Computed values

Crystal & Symmetry & Functional & Remark & Result \\
\hline
W5Si3 & I4/mcm & RPBE + Boltzmann transport & the same calculation in r2SCAN missed its lab check; the mean free path is too short for Boltzmann transport to be reliable & electron mean free path at 295 K, as ρλ over the phonon-limited resistivity (along a) 2.85 nm; electron mean free path at 295 K, as ρλ over the phonon-limited resistivity (along c) 2.72 nm; current-weighted electron mean free path at 295 K (along a) 3.20 nm; current-weighted electron mean free path at 295 K (along c) 3.11 nm \\
delta-SnAu & - & RPBE + Boltzmann transport & the same calculation in r2SCAN missed its lab check & electron mean free path at 295 K, as ρλ over the phonon-limited resistivity (along a) 9.11 nm; electron mean free path at 295 K, as ρλ over the phonon-limited resistivity (along c) 7.62 nm; current-weighted electron mean free path at 295 K (along a) 9.18 nm; current-weighted electron mean free path at 295 K (along c) 8.76 nm \\
α′-InAg$_{3}$ & Pm-3m, cubic & RPBE + Boltzmann transport & the same calculation in r2SCAN missed its lab check & electron mean free path at 295 K, as ρλ over the phonon-limited resistivity 13.8 nm; current-weighted electron mean free path at 295 K 14.5 nm \\
Ru$_{2}$MgSc$_{3}$ & P4/mmm, tetragonal & r2SCAN+SOC + Boltzmann transport & the same calculation in r2SCAN missed its lab check & electron mean free path at 295 K, as ρλ over the phonon-limited resistivity (along a) 9.87 nm; electron mean free path at 295 K, as ρλ over the phonon-limited resistivity (along c) 10.6 nm; current-weighted electron mean free path at 295 K (along a) 11.1 nm; current-weighted electron mean free path at 295 K (along c) 11.5 nm \\